Simulation summary

When Hf1 Sn2 V5 in P-4m2, No. 115 is calculated with hybrid DFT (HSE06), the density of electronic states g(E) within roughly 0.2 eV on either side of the Fermi level is 0.783 states/eV per atom.
We ran r²SCAN+D3(BJ) on ZnSnAs2 in R3m and found that its density of electronic states g(E) within roughly 0.2 eV on either side of the Fermi level is 0.035 states/eV per atom.
When Si3 Sn2 in Cm, No. 8 (lattice fixed to that of Ge2Si3) is calculated with DFT-PBEsol, the density of electronic states g(E) within roughly 0.2 eV on either side of the Fermi level is 0.100 states/eV per atom.
We ran AM05 on WMoPt2 in Pmm2 and found that its density of electronic states g(E) within roughly 0.2 eV on either side of the Fermi level is 0.726 states/eV per atom and its ⟨v_F⟩ is 3.661 10⁵ m/s.